Formula; Symmetry; Case; Theory; Remark; Result
HfZrSn2S8; Pm; 2D form, 1 ML; r2SCAN+D3(BJ); -; ionization potential (IP) 6.9 eV
ordered Hf0.5Zr0.5N; P4/mmm; (110) face, 9.1 Å thick film; PET-MAD-S 1.6 (machine-learned potential); -; surface energy γ 1.4 J m⁻²
CoNiAl; P3m1; neutral Al vacancy, 27 atoms per supercell, pure elements as reference; PET-OMat-S (machine-learned potential); -; energy of formation 1.4 eV
AgAl3; P-6m2; -; PBEsol; -; calculated electronic band gap 0.0 eV
Ga5P2As3; Imm2; -; PET-OMAD-S+D3(BJ) (machine-learned potential); -; ΔEf -0.3 eV per atom
SrPd2Ge2; I4/mmm; La substituting for Sr, 1/5 substitution; r2SCAN; -; "unit-cell edge length a 4.403 Å; c-axis lattice parameter 10.23 Å; doped-site bond distance d_avg, averaged over the 18 nearest neighbours 3.414 Å; ΔV_atom/V_atom -0.495 %"
L10 NiFe; -; (101) face, 16.5 Å thick film; PBE; -; "density of states N(E) averaged over approximately EF ± 0.2 eV 0.776 states/eV per atom; spin polarization near EF -56.44 %; largest on-site spin moment 2.814 μ_B"
HfGeSi4N8; I-4; -; PBEsol; doubtful; ΔEf -0.9 eV per atom
Be2MnCo; Fm-3m; (110) face, 5.6 Å thick film; optB88-vdW; -; work function Φ 5.1 eV
Ti6IrAu; Pm-3; Pd substituting for Au, 1 in 4; PBEsol; -; density of states N(E) averaged over approximately EF ± 0.4 eV 1.196 states/eV per atom
NaTlO2; R-3m; -; WC; -; "calculated maximum bandgap in the neighbourhood of the Fermi energy 0.656 eV; calculated energy gap between occupied and unoccupied states 0.656 eV"
TiWN2; Pmm2; neutral W vacancy, 32 atoms per supercell, pure elements as reference; MACE-MPA-0 (machine-learned potential); -; energy of formation 0.2 eV
ordered Si2.5Ge0.5C2; Cm; Ga substituting for Si (site 2 of 5), 1/15 substitution; PBE; -; substitution energy E_sub 0.3 eV
CdBiS2Br; C2/m; -; PBE; -; calculated direct gap Eg,dir 1.714 eV
Ni2CuAl; Pmm2; (110) face, 4.2 Å thick film; PBE; doubtful: it includes the strain energy of another functional's geometry; surface energy γ 1.4 J m⁻²
Sb2Se2Te; R3m; 2D form, 3 monolayers; PBE+D3; doubtful; conduction band minimum below the vacuum level 5.4 eV